DFT results

| formula | symmetry | method | remark | result |
|---|---|---|---|---|
| In2GaP2As | I-4m2 | HSE06 hybrid DFT | - | theoretical direct band gap 1.227 eV |
| HgPbSe | P3m1, trigonal | DFT (PBEsol) | - | mean atomic volume 28.3 A^3/atom |
| GeSnO4 | Cc | r²SCAN+D3(BJ) | without LO-TO splitting | maximum zone-center phonon frequency (no LO-TO splitting) 938 1/cm |
| Ba3ZrTi2O9 | P-3m1 | rigid-ion Morse (force field) | - | mean atomic volume 13.4 A^3/atom |
| CaSn₂Se₃ | P3̄m1, trigonal | DFT (PBEsol) | - | E_f -0.94 eV per atom |
| SrAu₂AgZn₂ | P3̄m1, trigonal | r2SCAN meta-GGA | - | a-axis length 4.477 Å; lattice constant c 7.154 Å; volumetric mass density 9.632 g/cm3; avg. NN distance r_NN 2.762 Å |
| SrSnF₆ | R3̄m, rhombohedral | HSE06 hybrid DFT | - | volumetric mass density 4.723 g/cm3; avg. NN distance r_NN 2.055 Å; a-axis length 7.313 Å; lattice constant c 7.295 Å; ⟨d⟩ from the Sn site to its 6 NNs 1.965 Å |
| LuGaAl₂S₆ | R3m, rhombohedral | r2SCAN meta-GGA | - | mean atomic volume 21.6 A^3/atom |